DFT results

Crystal	Symmetry	System	lab value	Theory	Remark	Result
Sr2H2ClBr	P4mm	+4.5% shear strain between [110] and [001]	-	AM05	-	computed smallest direct gap 3.825 eV
TaCo2Al	P4/mmm	-	-	GGA-PBE	without LO-TO splitting	highest zone-center phonon 335 cm-1
KNaCl2	P-3m1	+1.5% biaxial strain in the (0001) plane, other dimensions held	-	TASK	-	computed smallest direct gap 8.488 eV
Cu3S2Se	P-6m2	-	-	GGA-PBEsol	-	volume 17 Å³/atom
Mg3As2	Pn-3m	on the lattice of Mg3P2	-	GGA-PBE	doubtful	mean electronic relative permittivity 9.115; long-wavelength refractive index (mean over directions) 3.019
Re3Te2Se2Br	-	2D slab, +0.5% biaxial strain in its plane	-	GGA-PBEsol	-	energy relative to the unstrained cell 0.418 meV/atom; mean in-plane stress, positive in tension 0.448 N/m
MoNi2Sn	Fm-3m	+1.5% biaxial strain in the (001) plane, other dimensions held	-	MACE-MPA-0 (machine-learned potential)	-	energy relative to the unstrained cell 7.326 meV/atom; mean in-plane stress, positive in tension 5.224 GPa
SnGe3Se3Te	Pm	-	-	HSE	-	computed band gap 0.9 eV
2H-AgCoO2	-	-	-	GGA-PBE	-	density 7.339 g/cm³; mean distance to the nearest neighbour 1.980 Å; lattice constant a 2.891 Å; lattice constant c 12.43 Å; mean distance from the Co site to its 6 nearest neighbours 1.922 Å
ZnSiO3	C2/m	-	-	PBE+D3(BJ)	doubtful	hole mass (harmonic mean over directions) 2.732 m_e
high quartz (SiO2)	-	+0.75% uniaxial strain along [1-100]	-	GGA-PBEsol	-	mean transverse strain -0.247 %
SnGe2O6	C2/c	-	-	r²SCAN	-	volume 13 Å³/atom
ordered Sc0.8In0.2N	C2/m	+1.6% biaxial strain in the (001) plane	-	GGA-PBE	-	mean in-plane stress, positive in tension 5.760 GPa
ordered Na0.5Li0.5S	P6_3/mmc	-1.6% uniaxial strain along [1-100]	-	GGA-PBEsol	-	electron effective mass 0.36 m_e
NbC	P6_3mc	-	NbC (face-centred cubic, Fm-3m): density = 7.85 g/cm³ (theoretical density)	r²SCAN	-	density 6.190 g/cm³; mean distance to the nearest neighbour 2.082 Å; lattice constant a 3.434 Å; lattice constant c 22.05 Å; mean distance from the Nb site to its 4 nearest neighbours 2.091 Å
Cd2Ge2SSeTe2	Pm	-	-	GGA-PBEsol	-	density of states at the Fermi level 0.154 states/eV per atom